DFT results

When the complex formed by an interstitial hydrogen atom and zinc replacing gallium in 3C-GaP (C3v-symmetric defect, net charge 0) is calculated with PBEsol at r²SCAN's lattice, the d(H–P) at the defect (64-atom host supercell, 1 k-point) is 1.429 Å.